Simulation summary

As measured, AgGaTe2 (I-42d) has an electronic permittivity of 11.86 (in the basal plane, 300 K). Within r²SCAN, AgGaTe2 (space group I-42d) is found to have a clamped-ion permittivity ε∞ computed with the r2SCAN functional of 9.92.